Calculated properties

Within r²SCAN, Hf2Se (P63/mmc) is found to have a shear modulus of 74 GPa and a Young's modulus of 185 GPa. trigonal BeHfN2 (P3m1, #156) was studied in GGA-PBEsol, where its net magnetic moment equals 0.00 μB per atom.